Computed values

We ran r2SCAN meta-GGA on the silver tin fluoride Ag₂SnF₇ in C2/c and found that its Ag phonon band center is 112 1/cm, its Sn phonon band center is 208 1/cm and its F phonon band center is 284 1/cm. When BaSr2Si3O9 in P-1 is calculated with r2SCAN meta-GGA, the Ba phonon band center is 91 1/cm, the Sr phonon band center is 141 1/cm, the Si phonon band center is 582 1/cm and the O phonon band center is 480 1/cm. We ran r²SCAN+rVV10 on C2H8ONI in P-1 and found that its C phonon band center is 818 1/cm, its H phonon band center is 1720 1/cm, its O phonon band center is 437 1/cm, its N phonon band center is 699 1/cm and its I phonon band center is 57 1/cm. When the yttrium chromium carbide Y₂Cr₂C₃ in C2/m is calculated with r2SCAN meta-GGA, the Y phonon band center is 166 1/cm, the Cr phonon band center is 294 1/cm and the C phonon band center is 493 1/cm. When monazite-type CaSeO4 in P21/c is calculated with r2SCAN meta-GGA, the Ca phonon band center is 184 1/cm, the Se phonon band center is 341 1/cm and the O phonon band center is 448 1/cm. When FeSb₂Se₄ in C2/m is calculated with r²SCAN+rVV10, the Fe phonon band center is 136 1/cm, the Sb phonon band center is 101 1/cm and the Se phonon band center is 128 1/cm. We ran r2SCAN meta-GGA on the niobium cobalt carbide Nb₄Co₂C in Fd-3m and found that its Nb phonon band center is 187 1/cm, its Co phonon band center is 173 1/cm and its C phonon band center is 599 1/cm. We ran r²SCAN+rVV10 on SnBa₃TeS₄ in Cmcm and found that its Ba phonon band center is 75 1/cm, its Sn phonon band center is 160 1/cm, its Te phonon band center is 81 1/cm and its S phonon band center is 197 1/cm. When Sr3FeN3 in P63/m is calculated with r2SCAN meta-GGA, the Sr phonon band center is 126 1/cm, the Fe phonon band center is 302 1/cm and the N phonon band center is 405 1/cm. When the bismuth gallium chromium sulfide BiGaCr₂S₆ in P2₁/m is calculated with r2SCAN meta-GGA, the Bi phonon band center is 79 1/cm, the Ga phonon band center is 180 1/cm, the Cr phonon band center is 228 1/cm and the S phonon band center is 257 1/cm. When Ni(VO)2(PO4)2 in P21/c is calculated with r²SCAN+U, the Ni phonon band center is 222 1/cm, the V phonon band center is 348 1/cm, the P phonon band center is 646 1/cm and the O phonon band center is 506 1/cm. When the yttrium manganese fluoride Y₂MnF₈ in C2/m is calculated with r²SCAN+U, the Y phonon band center is 197 1/cm, the Mn phonon band center is 159 1/cm and the F phonon band center is 296 1/cm. When Ca3NbN3 in Cmcm is calculated with r2SCAN meta-GGA, the Ca phonon band center is 205 1/cm, the Nb phonon band center is 230 1/cm and the N phonon band center is 415 1/cm. When the Ni-Pt compound Ni₃Pt in I4/mmm is calculated with r2SCAN meta-GGA, the Ni phonon band center is 196 1/cm and the Pt phonon band center is 125 1/cm. When MnPtSbO6 in C2/c is calculated with r²SCAN+U, the Mn phonon band center is 237 1/cm, the Pt phonon band center is 203 1/cm, the Sb phonon band center is 230 1/cm and the O phonon band center is 478 1/cm. When Ca₂Mg₅Si₈O₂₄H₂ in C2/m is calculated with r2SCAN meta-GGA, the Ca phonon band center is 214 1/cm, the Mg phonon band center is 342 1/cm, the H phonon band center is 1644 1/cm, the Si phonon band center is 595 1/cm and the O phonon band center is 516 1/cm.